Calculated properties

Compound  Space group  Functional  Remark  Energy of formation [eV/atom]  lab value
Li$_2$CaNb$_2$O$_7$  Cmcm, orthorhombic  MACE-MPA-0+D3(BJ) (machine-learned potential)  -  -2.81  -
ScAlO$_3$  R32, rhombohedral  WC  doubtful: it includes the strain energy of another functional's geometry  -3.28  -
SrCaPCl  P4/mmm, tetragonal  PBEsol  -  -1.63  -
In$_2$Ga$_2$N$_3$As  Cm, monoclinic  PBEsol  -  0.02  -
Bi$_4$TeSe  P$\bar{3}$m1, trigonal  PBEsol  -  -0.12  -
Nb4C5  I4/m  PET-OMAD-S (machine-learned potential)  -  -0.08  -
CdHg4S5  I-4m2  MACE-MPA-0 (machine-learned potential)  -  -0.24  -
In$_2$O$_3$  C2/m, monoclinic  r²SCAN+D3(BJ)  doubtful: it includes the strain energy of another functional's geometry  -1.76  In2O3 (cubic, Ia-3): formation enthalpy -925.79 kJ/mol, or -1.919 eV/atom (298.15 K)